At the r²SCAN+rVV10 level, (0001)-oriented wurtzite Al0.86Sc0.14N between shorted (111)-oriented rhodium electrodes (monodomain ferroelectric 8 cation layers thick, fcc Rh strained to be commensurate with it, less abundant cation ordered into zigzag chains, sharp interfaces) (remark: not checked against measurements) shows an out-of-plane electric field in the film (negative when opposite to the polarization) of 0.5 MV/cm.
According to RPBE on r²SCAN+rVV10 geometries, a capacitor at V = 0 (film: wurtzite ZnO (0001), both electrodes: TiC (111) with Ti termination) (single-domain model, film thickness of 8 cation planes, TiC (rock salt) epitaxially strained to the film) (remark: not checked against measurements; the electrode is strained by up to 5.7%; an interface reacted; sensitive to the k-mesh; a band edge is near the Fermi level in r2SCAN+rVV10, so carriers may spill into the film) has an out-of-plane electric field in the film (negative when opposite to the polarization) of 8.0 MV/cm.
According to TASK on r²SCAN+rVV10 geometries, the W(110)/Al0.67Sc0.33N(0001)/Mo(110) capacitor, listed top to bottom, with wurtzite Al0.67Sc0.33N, short-circuited (8 cation planes thick, ordered alloy with zigzag chains of the rarer cation, bcc Mo and bcc W strained to fit the film, abrupt single-domain model, polarized away from the top interface) (remark: not checked against measurements) has an out-of-plane electric field in the film (negative when opposite to the polarization) of 2.7 MV/cm.
At the PBEsol on r²SCAN+rVV10 geometries level, (111)-oriented polar orthorhombic HfO2 (space group Pca2_1) between short-circuited (0001)-oriented ruthenium electrodes (6 cation planes thick, hcp Ru strained to fit the film, abrupt single-domain model, polarization counted from cubic fluorite, with 1/2 F added for each outermost cation at its top interface, polarized toward the top interface) (remark: not checked against measurements) shows an out-of-plane electric field in the film (negative when opposite to the polarization) of 0.5 MV/cm.
According to LDA on r²SCAN+rVV10 geometries, a shorted capacitor of tetragonal (P42/nmc) HfO2 (100) between Ir(110) electrodes (8 cation planes thick, clamped to the polar phase's lattice, pseudocubic indices, fourfold axis in the plane along the polar phase's long axis, fcc Ir strained to fit the film, abrupt single-domain model) (remark: not checked against measurements) has an out-of-plane E-field magnitude inside the film of 0.2 MV/cm.
According to LDA on r²SCAN+rVV10 geometries, (001)-oriented polar orthorhombic ZrO2 (space group Pca2_1) between short-circuited (110)-oriented tungsten electrodes (8 cation planes thick, bcc W strained to fit the film, abrupt single-domain model, polarization counted from cubic fluorite, with 1 O added for each outermost cation at its top interface, polarized toward the top interface) (remark: not checked against measurements) has an out-of-plane electric field in the film (negative when opposite to the polarization) of -1.1 MV/cm.
At the r²SCAN+rVV10 level, a shorted capacitor of wurtzite Zn0.67Mg0.33O (0001) between C-ended TaC(111) electrodes (8 cation planes thick, ordered alloy with zigzag chains of the rarer cation, rock-salt TaC strained to fit the film, abrupt single-domain model) (remark: not checked against measurements; a band edge is near the Fermi level in r2SCAN+rVV10, so carriers may spill into the film) shows an out-of-plane electric field in the film (negative when opposite to the polarization) of 10.7 MV/cm.
According to TASK on r²SCAN+rVV10 geometries, a shorted capacitor of wurtzite Al0.67Sc0.33N (0001) between Mo(110) electrodes (8 cation planes thick, ordered alloy with zigzag chains of the rarer cation, bcc Mo strained to fit the film, single domain, with Y in place of all the outermost cations at its top interface, polarized away from the top interface) (remark: not checked against measurements; carriers spilled into the film in r2SCAN+rVV10, so barriers and fields reflect a pinned band edge, not the interface) has an out-of-plane electric field in the film (negative when opposite to the polarization) of 13.1 MV/cm.
At the PBEsol on r²SCAN+rVV10 geometries level, a capacitor at V = 0 (film: wurtzite Al0.86B0.14N (0001), both electrodes: NbN (111) with Nb termination) (t = 8 cation layers, cation-ordered alloy (minority species in zigzag chains), NbN (B1) strained to lattice-match the film, monodomain state) (remark: not checked against measurements; an electrode reconstructed; an interface reacted) shows an out-of-plane electric field in the film (negative when opposite to the polarization) of 2.3 MV/cm.
At the r²SCAN+rVV10 level, tetragonal (P4mm) PbZr0.5Ti0.5O3(001) sandwiched between short-circuited Rh(001) electrodes (16 cation planes thick, ending in (Zr,Ti)O2 below and PbO above, ordered alloy, fcc Rh strained to fit the film, single domain, polarized away from the top interface) (remark: not checked against measurements; the electrode is strained by up to 6.0%; an interface reacted) shows an out-of-plane electric field in the film (negative when opposite to the polarization) of -1.3 MV/cm.
According to r²SCAN+rVV10, a short-circuited MIM structure (insulator: wurtzite ZnO(0001), electrodes: NiAl(110)) (8 cation planes in the film, lattice mismatch taken up by straining the CsCl-type NiAl, sharp-interface monodomain model) (remark: not checked against measurements; carriers spilled into the film in r2SCAN+rVV10, so barriers and fields reflect a pinned band edge, not the interface) has an out-of-plane electric field in the film (negative when opposite to the polarization) of 6.0 MV/cm.
At the RPBE on r²SCAN+rVV10 geometries level, a shorted capacitor of polar (Pca21) Hf0.5Zr0.5O2 (001) between Ag(110) electrodes (8 cation planes thick, ordered alloy, fcc Ag strained to fit the film, abrupt single-domain model, polarization counted from cubic fluorite) (remark: not checked against measurements; the electrode is strained by up to 6.8%; an electrode reconstructed) shows an out-of-plane electric field in the film (negative when opposite to the polarization) of -2.7 MV/cm.
At the PBEsol in Quantum ESPRESSO on r²SCAN+rVV10 geometries level, tetragonal (P4mm) BaTiO3(001) sandwiched between short-circuited Pd(001) electrodes (17 cation layers, TiO2-terminated, fcc Pd electrodes clamped to the film's in-plane lattice, abrupt interfaces, single-domain state) (remark: not checked against measurements; carriers spilled into the film in r2SCAN+rVV10, so barriers and fields reflect a pinned band edge, not the interface) shows an out-of-plane electric field in the film (negative when opposite to the polarization) of -1.8 MV/cm.
At the TASK on r²SCAN+rVV10 geometries level, a shorted capacitor of polar (Pca21) Hf0.5Zr0.5O2 (001) between TaC(001) electrodes (8 cation planes thick, ordered alloy, rock-salt TaC strained to fit the film, abrupt single-domain model, polarization counted from cubic fluorite) (remark: not checked against measurements; the electrode is strained by up to 5.3%) shows an out-of-plane electric field in the film (negative when opposite to the polarization) of -8.9 MV/cm.
At the PBEsol on r²SCAN+rVV10 geometries level, a capacitor at V = 0 (film: wurtzite Al0.67Sc0.33N (0001), both electrodes: TiN (111) with Ti termination) (8 cation planes thick, ordered alloy with zigzag chains of the rarer cation, rock-salt TiN strained to fit the film, single domain, with Y in place of all the outermost cations at its top interface, polarized toward the top interface) (remark: not checked against measurements; the electrode is strained by up to 5.6%; an interface reacted) shows an out-of-plane electric field in the film (negative when opposite to the polarization) of 1.4 MV/cm.
At the PBEsol in Quantum ESPRESSO on r²SCAN+rVV10 geometries level, a short-circuited metal-ferroelectric-metal stack of orthorhombic Pca2_1 HfO2(001) with NiO2-terminated LaNiO3(001) on both sides (8 metal-cation planes, cubic perovskite LaNiO3 coherently strained to the film, abrupt and single-domain, polarization relative to the cubic fluorite phase) (remark: not checked against measurements; the electrode is strained by up to 6.6%; an electrode reconstructed; sensitive to spin; a band edge is near the Fermi level in r2SCAN+rVV10, so carriers may spill into the film) shows an out-of-plane electric field in the film (negative when opposite to the polarization) of -0.1 MV/cm.
At the PBEsol on r²SCAN+rVV10 geometries level, a capacitor at V = 0 (film: wurtzite AlN (0001), both electrodes: TiN (111) with Ti termination) (8 cation planes thick, rock-salt TiN strained to fit the film, abrupt single-domain model, with 2/3 N added for each outermost cation at its top interface, polarized toward the top interface) (remark: not checked against measurements) shows an out-of-plane electric field in the film (negative when opposite to the polarization) of 4.4 MV/cm.
At the TASK on r²SCAN+rVV10 geometries level, an orthorhombic (Pca2_1) Hf0.5Zr0.5O2(001) ferroelectric capacitor with O-terminated IrO2(100) electrodes at zero bias (8 cation planes thick, ordered alloy, rutile IrO2 strained to fit the film, abrupt single-domain model, polarization counted from cubic fluorite, with 1/2 O removed and 1/2 F added for each outermost cation at its top interface, polarized toward the top interface) (remark: not checked against measurements; an electrode reconstructed; the film became distorted at an interface) shows an out-of-plane electric field in the film (negative when opposite to the polarization) of -10.8 MV/cm.
According to r²SCAN+rVV10, a Pca2_1 Hf0.5Zr0.5O2(111) ferroelectric capacitor with Pt(111) electrodes under short-circuit boundary conditions (6 cation planes thick, ordered alloy, fcc Pt strained to fit the film, abrupt single-domain model, polarization counted from cubic fluorite, with W in place of all the outermost cations and 1 O added for each outermost cation at its top interface, polarized toward the top interface) (remark: not checked against measurements; an electrode reconstructed; the film became distorted at an interface) has an out-of-plane electric field in the film (negative when opposite to the polarization) of -3.4 MV/cm.
At the r²SCAN+rVV10 level, tetragonal (P4mm) BaTiO3(001) sandwiched between short-circuited Pt(001) electrodes (17 cation planes, TiO2 termination, platinum (fcc) strained to fit the film, abrupt single-domain model, niobium replacing every outermost cation at the top interface, polarization pointing to the top) (remark: not checked against measurements) shows an out-of-plane electric field in the film (negative when opposite to the polarization) of 0.9 MV/cm.
According to PBEsol on r²SCAN+rVV10 geometries, a capacitor at V = 0 (film: wurtzite GaN (0001), both electrodes: VN (111) with N termination) (single-domain slab with 8 cation planes, VN in the NaCl structure strained to fit it, atomically abrupt interfaces) (remark: not checked against measurements; an electrode reconstructed; sensitive to spin) has an out-of-plane electric field in the film (negative when opposite to the polarization) of 1.3 MV/cm.
At the RPBE on r²SCAN+rVV10 geometries level, a capacitor at V = 0 (film: wurtzite Ga0.67Sc0.33N (0001), both electrodes: VN (111) with N termination) (8 cation layers, ordered alloy whose minority cations form zigzag chains, rocksalt VN pseudomorphic to the film, single ferroelectric domain, abrupt junctions) (remark: not checked against measurements; an electrode reconstructed) shows an out-of-plane electric field in the film (negative when opposite to the polarization) of -1.9 MV/cm.